Simulation summary

| crystal | space group | functional | result |
|---|---|---|---|
| Ag2TaV2S6 | P-1 | r2SCAN | stiffness matrix element C11 121 GPa; stiffness matrix element C12 34.0 GPa; stiffness matrix element C13 44.6 GPa; stiffness matrix element C22 99.6 GPa; stiffness matrix element C23 43.8 GPa; stiffness matrix element C33 111 GPa |
| MgNiP2O7 | C2 | r2SCAN+U | Vzz(Mg) 2.02 ×10²¹ V/m²; asymmetry parameter of the electric field gradient at Mg 0.20; magnitude of CQ(Mg) 9.73 MHz; highest-frequency Mg NQR line 2.90 MHz; Vzz(Ni) 3.57 ×10²¹ V/m²; asymmetry parameter of the electric field gradient at Ni 0.16 |